CH$_2$CH$_2$CHC* on Rh(211) / rev-vdW-DF2 / shortest bond from adsorbate C to surface Rh 2.01 Å / longest C-C bond length within the adsorbate 1.52 Å / longest C-H bond length within the adsorbate 1.11 Å